| compound | space group | system | theory | remark | surface energy [J/m2] |
|---|---|---|---|---|---|
| Hf5O2 | C2/c | (001) surface | r2SCAN | - | 2.25 |
| Ag2B2Te3Se | C2 | (110) surface | r2SCAN | - | 0.27 |
| ordered SnTe0.5S0.5 | P21/m | (100) surface | r2SCAN | - | 0.10 |
| Dy2GeO5 | C2/c | (110) surface | r²SCAN+rVV10 | perhaps lowered by a distortion | 1.31 |
| hexagonal Ni2Si | - | (11-24) surface, spin-restricted | r2SCAN | - | 2.00 |
| SrSn3O4 | P-62c | (10-10) surface | r2SCAN | - | 0.41 |
| Sc4RhIn | F-43m | (110) surface | PBEsol | - | 1.44 |
| Ru4Rh5 | I4/mmm | (211) surface | r2SCAN | - | 2.85 |
| Mg2Zr5O12 | P-1 | (10-2) surface | r²SCAN+rVV10 | - | 1.33 |
| Ta3B2 | P4/mbm | (111) surface | r2SCAN | - | 3.47 |
| ordered Hf0.875Zr0.125O2 | P-1 | (1-31) surface | r2SCAN | - | 1.45 |
| CaY2Ge4O12 | P4/nbm | (211) surface | r²SCAN+rVV10 | perhaps lowered by a distortion | 1.43 |
| Li3ScO3 | R-3 | (0001) surface | r2SCAN | - | 0.66 |
| Sr3MgSi8 | R32 | (02-21) surface | r2SCAN | - | 0.75 |
| SrS | Pm-3m | (211) surface | r2SCAN | - | 0.54 |
| tetragonal double perovskite Sr2ZnWO6 | - | (101) surface | r2SCAN | - | 1.05 |
| Ti4CN3 | Pm-3m | (100) surface | r2SCAN | - | 1.52 |
| Hf2TiN | Cmmm | (010) surface | r2SCAN | - | 2.38 |
| Ba2CuO2Cl | R-3m | (10-14) surface | r2SCAN | - | 0.42 |
| PtGe2 | Pnnm | (010) surface | r2SCAN | - | 1.18 |
| MnFe14Al | Cmmm | (101) surface | r2SCAN | - | 2.48 |
| Ca4HgSe5 | R3m | (11-23) surface | r2SCAN | - | 0.47 |
| RhCu2Ga7 | P4/mnc | (101) surface | r2SCAN | - | 0.88 |
| MgZn2Te3 | Cc | (33-1) surface | r2SCAN | - | 0.33 |
| Ga4Te | I4/m | (231) surface | PBEsol | - | 0.18 |
| Ba3Ta4O12 | Im-3m | (211) surface | r2SCAN | - | 1.39 |
| MgAg3In3 | R-3 | (10-10) surface | r2SCAN | - | 0.71 |
| rock-salt YN | Fm-3m | (100) surface | r2SCAN | - | 1.13 |
| HfZrTi2As2 | I4mm | (114) surface | r2SCAN | - | 1.93 |
| Ca3SnTe4 | P4/mmm | (001) surface | r2SCAN | - | 0.28 |
| CuCrSnS4 | P4122 | (110) surface | r2SCAN | - | 0.66 |
| Ge2Te3 | C2 | (001) surface | r²SCAN+rVV10 | - | 0.14 |